Simulation summary

Formula; Space group; Functional; Result
La3InSe6; Cmc2_1, No. 36; r2SCAN and r2SCAN+rVV10; "electronic part of the relative permittivity (ε_el) 6.69; ε_ionic 6.86; optical index n 2.59; n_max − n_min 0.093; sub-gap reflectivity R 0.196; α_el 46.9 Å³ per formula unit"
Ba2YMoO6; C2/m, No. 12; r2SCAN+U and HSE06; "electronic part of the relative permittivity (ε_el) 4.56; ε_ionic 30.7; optical index n 2.13; n_max − n_min 0.019; sub-gap reflectivity R 0.131; α_el 19.3 Å³ per formula unit"
SrBe3O4; P-62c, No. 190; HSE; "electronic part of the relative permittivity (ε_el) 2.90; optical index n 1.70; n_max − n_min 0.014; sub-gap reflectivity R 0.067; α_el 7.51 Å³ per formula unit"
Nd2SiO5; P21/c; r²SCAN; "electronic part of the relative permittivity (ε_el) 3.62; ε_ionic 9.09; optical index n 1.90; n_max − n_min 0.054; sub-gap reflectivity R 0.097; α_el 12.3 Å³ per formula unit"